{"compound": "Mn4GaGe3", "space_group": "R3, rhombohedral", "method": "r²SCAN", "formation energy [eV per atom]": -0.1}
{"compound": "URhAl", "space_group": "P-62m", "method": "PET-OMat-S (machine-learned potential)", "formation energy [eV per atom]": -0.6}